Simulation summary

Calculations on an H atom (neighbours Zn at 1.80 Å (which has 3 O), In at 1.87 Å (4 O); nearest O at 2.79 and 2.91 Å) at an O vacancy holding one H (charge 0; as H on metal; the missing O was bonded to 2 In and 1 Zn; nearest metals Zn at 1.9 Å, In at 2.2 Å, In at 2.2 Å, In at 3.2 Å and Zn at 3.2 Å) in low-density amorphous structure of InGaZnO4 at 5.53 grams per cubic centimetre with LAK on r2SCAN geometries (remark: a learned potential made the glass; it may ionize in a larger cell; this form is never the stable one in HSE06) yield a net s spin on the atom (in its PAW sphere) of 0.010 electrons.